Calculations on Mg6Si2NF (Fm-3m, no. 225) with r2SCAN yield a ΔEf of -0.72 eV per atom. With r2SCAN, we obtain for WIn6O12 (R-3, no. 148) a ΔEf of -1.96 eV per atom. Calculations on InTlPt4Hf4Sb2 (I-4, no. 82) with SCAN+rVV10 (remark: doubtful: it includes the strain energy of another functional's geometry) yield a ΔEf of -1.11 eV per atom. With r2SCAN, we obtain for IrCr5 (P4/mmm, no. 123) (remark: doubtful) a ΔEf of 0.01 eV per atom.